Q: What does transition-state theory on rev-vdW-DF2//r2SCAN+rVV10 give for the reaction benzaldehyde → C7H5O* + H* (by C-H scission, with the H going to the surface's N) on bare TiN(100) surface (1.16 nm² cell, gas at 10 Pa) (remark: this method missed its lab check on sticking probabilities; with estimated vibrations)?
A: The log10 k_fwd (k_fwd in s⁻¹, adsorbed reactant) at 250 °C is -4.8.

Q: What does DFT-r2SCAN give for Br_i in Al2Cu (space group I4/mcm) (under 1 bar each of HBr and H2, if no compound forms) (remark: not checked against measurements; the small cell strains the interstitial, raising its energy)?
A: The log₁₀ solubility of Br (Br/host atomic ratio) at 100 °C is -47.6, the log₁₀ solubility of Br (Br/host atomic ratio) at 400 °C is -28.9 and the log₁₀ solubility of Br (Br/host atomic ratio) at 800 °C is -20.1.

Q: What does HSE06-D3(BJ)//r2SCAN+rVV10 give for the reaction SiCl4 → SiCl3* + Cl* on dehydrated amorphous SiO2 with 1.4 free OH groups per nm² and strained, exposed Si atoms (1.45 nm² cell) (remark: not checked against measurements; one patch of a glass that a learned potential made; the slab has a lower form)?
A: The energy change of reaction from isolated reactants to adsorbed products is -3.54 eV.

Task: estimate the ωB97M-V//ωB97X-D3(BJ) result for gaseous GeF2Br (name: bromodifluorogermyl radical).
Answer: Ge 4s contribution to the hole orbital after ionisation without geometry relaxation 29 %, Br 4p contribution to the hole orbital after ionisation without geometry relaxation 27 %, Ge 4p contribution to the hole orbital after ionisation without geometry relaxation 23 %, F 2p contribution to the hole orbital after ionisation without geometry relaxation 17 %, share of the vertical-ionization hole orbital not accounted for by the isolated atoms' occupied shells 4 % and rms radius of the hole orbital for vertical ionization 1.9 angstrom